DFT results

B₂NAs (C2/m, No. 12), fixed B₂NP cell
functional: rev-vdW-DF2
remark: doubtful: the cells may differ in a second way, such as a distortion that only some of them made, so their differences needn't come from the stated change
theoretical bandgap energy: 0.00 eV

InAlAsSb (Pmm2), on the lattice of InGaAsSb
functional: HSE06
theoretical bandgap energy: 0.64 eV

Ca₃SiS (P3m1, No. 156), under 2 GPa pressure
functional: PBEsol
theoretical bandgap energy: 0.66 eV

BaPbO₃ (barium plumbate) (Imma, No. 74), +0.8% (001) biaxial strain
functional: PBEsol
theoretical bandgap energy: 0.19 eV

PbSiGe₂ (P3m1, No. 156), +2% (0001) biaxial strain
functional: PBE
theoretical bandgap energy: 0.00 eV

ScBiSe2Te, sheet
functional: LDA
theoretical bandgap energy: 1.41 eV

CsGaS₂-mC16
functional: RPBE
theoretical bandgap energy: 3.03 eV

zinc-blende aluminium phosphide, under 1.5 GPa pressure
functional: GW (G₀W₀@PBE)
theoretical bandgap energy: 2.28 eV
observed: AlP (F-43m) at ambient pressure: band gap 2.45 eV (300 K, indirect)

PbBiFeTiO₆ (Imm2, No. 44), -1% (100) biaxial strain
functional: LAK
theoretical bandgap energy: 1.71 eV

WMoTe₄ (P6̄m2, No. 187)
functional: LDA
theoretical bandgap energy: 0.73 eV

Ag3Bi2SbS6 (P-3m1)
functional: HSEsol
theoretical bandgap energy: 0.71 eV

HfWN₂ (C2/m, No. 12)
functional: AM05
theoretical bandgap energy: 0.00 eV

BaCu₂As₂ (I4/mmm, No. 139), under 20 GPa pressure
functional: PBEsol
theoretical bandgap energy: 0.00 eV

Si3Ge3N8 (Pm), +1.5% shear strain between [100] and [010]
functional: revPBE
theoretical bandgap energy: 3.16 eV

PdAuSn8 (C222), +1.5% biaxial strain in the (001) plane
functional: LAK
theoretical bandgap energy: 0.00 eV

PbGeSSe (Pmc2₁, No. 26), -1% (010) biaxial strain
functional: LDA
remark: doubtful
theoretical bandgap energy: 0.72 eV